r2SCAN meta-GGA predicts that the (10-10) surface of Sc2Zn2O5 (P-3m1) (11.0 Å film) has an average nearest-neighbor distance of 2.008 angstrom, a film thickness (nucleus to nucleus) of 10.08 angstrom and a shortest interatomic distance d_min of 1.923 angstrom.

r2SCAN meta-GGA gives Pd₃Ag₂Sn (010) (Cmmm) (18.4-Å-thick slab) an average nearest-neighbor distance of 2.753 angstrom, a film thickness (nucleus to nucleus) of 16.94 angstrom and a shortest interatomic distance d_min of 2.654 angstrom.